Simulation summary

Compound, Space group, Method, Remark, E_form [eV atom⁻¹]
VTa2Nb2, "C2/m, #12", LDA, -, 0.05
BaSrBiSbO6, "R3, #146", r2SCAN, -, -2.22
Fe4AlGa3Ge4, I4mm, HSE06, -, 0.22
Ta3Ti2CN4, "P3m1, #156", HSE06, doubtful: it includes the strain energy of another functional's geometry, -1.16
Sc2YAlO6, R-3, r²SCAN+rVV10, doubtful: it includes the strain energy of another functional's geometry, -3.67
Cd2ZnSeTe2, "C222, #21", PBEsol, -, -0.35
Na2ZrF6, P-62m, RPA@r²SCAN, -, -3.53
HfSi3C4, "R3m, #160", rev-vdW-DF2, doubtful: it includes the strain energy of another functional's geometry, -0.14